## Ti3GaN in P4/mbm
PET-OMAD-S (machine-learned potential) results
E_form: -1.1 eV/atom

## LaMnF5 in C2/c, point defect Vac_F⁰ (next to 1 La and 1 Mn), 28-atom cell
HSE12 results
remark: not the ground state
calculated largest spacing between adjacent energy levels near the Fermi level: 3.344 eV
calculated gap between the highest occupied and lowest unoccupied levels: 1.614 eV
maximum site-projected spin moment: 4.452 μB

## CuCoS2, (11-20)-oriented film, about 12 Å thick (on the ordered crystal's own axes)
PBEsol results
ionisation energy: 5.4 eV

## MgTl2SnTe4 in I-42m, Ga substituting for Sn, 1 in 4
LDA results
calculated largest spacing between adjacent energy levels near the Fermi level: 0.429 eV
calculated gap between the highest occupied and lowest unoccupied levels: 0.000 eV

## RhAg2Zn5 in I4/mmm
PET-MAD-S 1.6 (machine-learned potential) results
remark: without LO-TO splitting
highest-frequency Γ mode without LO–TO splitting: 195 cm^-1

## NbIr2Cu, (100)-oriented film, about 8 Å thick ({110} on the underlying tetragonal axes)
r2SCAN results
electron work function: 4.6 eV

## monoclinic wolframite scandium niobate, point defect In_Sc, 1 in 4
PBEsol+DMFT results
largest persistent d-electron local moment in the paramagnet: 0.035 μB
instantaneous d-shell moment (maximum over sites): 1.352 μB

## (101)-oriented ordered Ta0.1Nb0.9 surface in P4/mmm, 12.8 Å film
HSE06 results
D(E) averaged from about 0.2 eV below to about 0.2 eV above EF: 0.862 states/eV per atom

## MgPt6Bi in P4/mmm
PBEsol results
D(E) averaged from about 0.4 eV below to about 0.4 eV above EF: 0.522 states/eV per atom

## InAl3N2P2 in P3m1, Ga substituting for Al (site 2 of 3), 1 in 12
PBEsol results
D(E) averaged from about 0.4 eV below to about 0.4 eV above EF: 0.111 states/eV per atom

## (001)-oriented uranium antimonide surface in Fm-3m, 9.1 Å film
PBEsol results
surface energy per unit area: 0.9 J/m2

## Mn2Co3Ni3 in P4mm, point defect N_i⁰, 32-atom cell, from the pure elements
PET-OMat-S (machine-learned potential) results
formation energy: -0.2 eV

## ScCd3InO6 in R3m, point defect Zn_In, 1 in 4
WC results
remark: doubtful: it includes the strain energy of another functional's geometry
energy of substitution: 2.6 eV

## PbClI in P3m1, sheet, 2 layers
MS0 results
calculated Eg (direct): 3.175 eV

## MoGaO3 in C2/c, (010) surface, 9.1 Å film
r2SCAN results
remark: not the ground state
maximum site-projected spin moment: 1.849 μB

## Ba3Nb2CrO9 in P-3m1
r2SCAN results
E_form: -3.1 eV/atom

## gamma-titanium aluminide in P4/mmm
TM results
D(E) averaged from about 0.4 eV below to about 0.4 eV above EF: 0.874 states/eV per atom

## InAl5As3Sb3 in P3m1, point defect Al_Sb⁰ (site 3 of 3), 36-atom cell
r2SCAN results
remark: doubtful: the moment doesn't fit the electron count, so bands are partly filled on this k-mesh
net spin magnetisation per cell: 0.667 μB
maximum site-projected spin moment: 0.057 μB

## (110)-oriented Ag2MnCr2S6 surface in C2/m, 10.1 Å film
WC results
remark: doubtful: it includes the strain energy of another functional's geometry
surface energy per unit area: 0.8 J/m2

## vanadium(III) oxide in C2/m
PBEsol results
D(E) averaged from about 0.2 eV below to about 0.2 eV above EF: 0.636 states/eV per atom

## Eu2MgZnAl6 in C222
PET-OMat-S (machine-learned potential) results
E_form: -0.3 eV/atom

## Hf4ZrS8Te2 in P3m1
r2SCAN+D3(BJ) results
D(E) averaged from about 0.4 eV below to about 0.4 eV above EF: 0.211 states/eV per atom

## KFeFCl2 in P4/mmm, point defect O_F, 1 in 6
r2SCAN results
unit cell dimension a: 5.057 Å
c lattice constant: 3.891 Å
mean distance between the dopant and its 2 nearest neighbours: 1.782 Å
relative change in volume per atom: -0.908 %

## SrPtIn in P31m, point defect Pb_In, 1 in 9
OFR2 results
remark: doubtful: it includes the strain energy of another functional's geometry
energy of substitution: 0.2 eV

## (100)-oriented SrGaBi surface in Pnma, 12.5 Å film
vdW-DF3-opt1 results
D(E) averaged from about 0.2 eV below to about 0.2 eV above EF: 0.354 states/eV per atom

## (110)-oriented Mg4ScRh5 surface in P4/mmm, 6.6 Å film
r2SCAN+SOC results
electron work function: 4.3 eV

## SrZn4Ge3 in P4/mmm, point defect Hf_Sr, 12.5% Hf
optB88-vdW results
D(E) averaged from about 0.4 eV below to about 0.4 eV above EF: 0.239 states/eV per atom

## (010)-oriented ordered Hf0.5Ti1.5Ga surface in Pmc2_1, 8.3 Å film
PBEsol results
electron work function: 4.3 eV

## CaInVF6 in P312, point defect F_i⁰, 27-atom cell
HSE06 results
remark: doubtful
calculated largest spacing between adjacent energy levels near the Fermi level: 2.360 eV

## (100)-oriented stannite copper cadmium germanium selenide surface, 14.3 Å film
r2SCAN results
surface energy per unit area: 0.7 J/m2

## ordered Fe2Ga0.5Al2.5 in P4/mmm, point defect In_Ga, 1 in 4
PET-OMat-S (machine-learned potential) results
energy of substitution: 0.5 eV

## (010)-oriented ScBiSe3 surface in P2_1/m, 7.9 Å film
HSE06 results
calculated band gap: 2.1 eV